Simulation summary

Task: estimate the r²SCAN+rVV10 result for one Co atom on free-standing monolayer 1T-PtSe2 with one Pt vacancy (at the transition state for passing through) (remark: the top is a crossing of two electronic states).
Answer: out-of-plane position relative to the sheet centre plane 2.40 angstrom and sheet distortion energy (E_dist) 0.23 eV